Calculated properties

We ran SevenNet-l3i5 (machine-learned potential) on Sn2Cd2Se3Te (Pm) (on the lattice of Zn2Cd2Se3Te) and found that its lowest zone-centre optic mode frequency (negative when imaginary) is 11.49 1/cm. When ZrTiZn10 (C2/m) is calculated with SOGGA, the density of states within about 0.4 eV of the Fermi energy is 0.412 states/eV per atom and the formation energy referenced to the Cmmm phases of TiZn5 and ZrZn5 is 6.182 meV/atom. When Pt3STe4Se (R3) is calculated with HSE06+D3(BJ), the theoretical electronic band gap is 0.00 eV. We ran LAK on CrMn2Ni (P4/mmm) (-0.75% uniaxial strain along [100]) and found that its net magnetization is 2.41 μB/atom. We ran Stillinger-Weber (force field) on Zn3CdHg2Se4Te2 (Cm) and found that its cell volume per atom is 26.8 Å^3/atom. When VPd2Ag (P4/mmm) is calculated with PBEsol, the cell volume per atom is 14.6 Å^3/atom. When SnPbGe3Si3 (Pm) (+1.6% biaxial strain in the (001) plane) is calculated with GAM, the strain-induced change in total energy is 4.683 meV/atom and the average in-plane normal stress (+ tensile, − compressive) is 1.871 GPa. We ran r²SCAN on WMn2Ga (P4/mmm) (remark: doubtful) and found that its highest zone-center phonon frequency of the computed cell is 245.1 1/cm.